Calculated properties

rutile SnO2 (P42/mnm), Si on Sn's site, in its lowest form at each charge
functional: HSE06
remark: not checked against measurements
ΔE^f (q = 0, hydrostatic, ΔV/V_0 = -1.5%): -277 meV
ΔE^f (q = 0, hydrostatic, ΔV/V_0 = +1.5%): 261 meV
formation energy at -2% (001) biaxial strain relative to the unstrained crystal, q = 0: -379 meV
formation energy at +2% (001) biaxial strain relative to the unstrained crystal, q = 0: 278 meV
formation energy change ΔE_form of the defect in charge state 0 (uniaxial stress ∥ [100], -1% strain): -34 meV
formation energy change ΔE_form of the defect in charge state 0 (uniaxial stress ∥ [100], +1% strain): 35 meV